{"compound": "magnesium oxide (MgO)", "system": "slab model of the (110) surface, ca. 10 Å thick", "method": "DFT (PBE)", "electron affinity (EA) [eV]": 2.62}
{"compound": "W2MoSi4Ge2", "space_group": "C2", "system": "(001) surface, 6.7 Å film", "method": "DFT (PBE)", "surface energy [J/m^2]": 1.63}
{"compound": "rhombohedral MgZnO2", "space_group": "R-3m", "system": "neutral vacancy on the magnesium sublattice, 32-atom supercell, referenced to the pure elements", "method": "DFT-LDA", "remark": "doubtful: it includes the strain energy of another functional's geometry", "energy of formation [eV]": 8.44}
{"compound": "GaAl4Sb5", "space_group": "R3m", "method": "DFT-LDA", "orientationally averaged effective hole mass (harmonic average) [m0]": 0.102}
{"compound": "RuIrCo", "space_group": "P3m1", "method": "DFT-LDA", "average DOS within approximately ±0.4 eV of the Fermi level [states/eV per atom]": 1.286, "electron spin polarization in an energy window around EF [%]": -3.26, "highest spin magnetic moment among all atomic sites [Bohr magnetons]": 0.919}
{"compound": "transjordanite (dinickel phosphide)", "method": "DFT (PBE)", "average DOS within approximately ±0.4 eV of the Fermi level [states/eV per atom]": 0.529}
{"compound": "AlB2-type hafnium diboride", "system": "neutral hydrogen at an interstitial site, Hf-rich limit, 24-atom supercell", "method": "DFT (PBE)", "remark": "doubtful: it includes the strain energy of another functional's geometry", "energy of formation [eV]": 1.90}
{"compound": "monoclinic Sn2Si3Ge5", "space_group": "C2", "system": "neutral germanium self-interstitial, supercell size: 30 atoms", "method": "HSE06 hybrid DFT", "theoretical maximum gap around the Fermi energy [eV]": 0.805}
{"compound": "Al5P4As", "space_group": "I-4", "system": "(100) surface, 4.4 Å film", "method": "DFT (PBEsol)", "electron affinity (EA) [eV]": 5.02}
{"compound": "cubic tin disulfide (SnS2)", "space_group": "Fd-3m", "system": "(001) surface plane, 7.9 Å thick film", "method": "DFT (PBE)", "mean distance to the closest neighbouring atom [angstrom]": 2.539, "slab thickness d between the centres of the outermost atoms [angstrom]": 5.752, "closest atom–atom distance [angstrom]": 2.489}
{"compound": "Mg3ZnO4", "space_group": "I4/mmm", "system": "(100) surface, 6.4 Å film", "method": "HSE06@PBE", "theoretical minimum direct energy gap [eV]": 4.520}
{"compound": "Al4TeSeS2", "system": "atomically thin sheet", "method": "r2SCAN meta-GGA", "mean 2D Young's modulus [N/m]": 76.74}
{"compound": "monoclinic Ni2GeSi", "space_group": "P21/m", "system": "(010) surface plane, 8.4 Å thick film", "method": "DFT (PBE)", "remark": "doubtful: it includes the strain energy of another functional's geometry", "surface energy [J/m^2]": 1.64}
{"compound": "monoclinic Hf3Nb2C5", "space_group": "C2/m", "system": "neutral vacancy on the niobium sublattice, supercell size: 30 atoms", "method": "DFT (PBEsol)", "remark": "doubtful: it relaxed to a cell whose proportions differ from the given one's by over 8%", "average DOS within approximately ±0.4 eV of the Fermi level [states/eV per atom]": 0.311}
{"compound": "rhombohedral SrAg4AsSb", "space_group": "R3m", "system": "substitutional tellurium on the arsenic site, substituted fraction x = 1/4", "method": "DFT-LDA", "average DOS within approximately ±0.4 eV of the Fermi level [states/eV per atom]": 0.179}
{"compound": "monoclinic W2S3Se", "space_group": "Cm", "system": "atomically thin sheet, thickness of 3 layers", "method": "DFT-LDA", "orientationally averaged effective hole mass (harmonic average) [m0]": 0.776}